TaPt8 [I4/mmm], +0.8% uniaxial strain along [100]; r2SCAN+D3(BJ)-ATM; calculated band gap Eg: 0.00 eV
Hf2TiTe6 [P-3m1]; rev-vdW-DF2 (remark: without LO-TO splitting); highest phonon wavenumber at q = 0 (without LO–TO splitting): 243 cm⁻¹